First-principles data

With DFT-r2SCAN, we obtain for the H_i–O_i center in monoclinic HfO2 (charge -1, C1 symmetry, atom: the defect's O, with 1 H, 3 Hf and 6 O as neighbours) an Einstein frequency along the stiffest axis (all other atoms fixed) of 973 cm⁻¹, an Einstein-oscillator wavenumber ν̃_E for one atom vibrating along its second-stiffest axis in an otherwise rigid lattice of 592 cm⁻¹ and an Einstein wavenumber along the softest principal axis (all other atoms fixed) of 441 cm⁻¹.